First-principles data

With TPSS, we obtain for orthorhombic ordered Ga0.5Al0.5P0.5Sb0.5 (Pmm2) (uniaxial strain ∥ [010]: -2.4%) an energy relative to the unstrained structure of 5.070 meV/atom and a uniaxial stress σ (positive in tension) of -2.603 GPa.